Calculated properties

- AgCd8In15Br32 (No. 8): HSEsol computed band gap with spin-orbit coupling 2.49 eV, density 4.91 g/cm³, energy above competing phases 29 meV/atom
- LaPr3Ga4O12 (No. 6): HSE06 hybrid DFT (remark: 4f levels left out) computed band gap with spin-orbit coupling 5.49 eV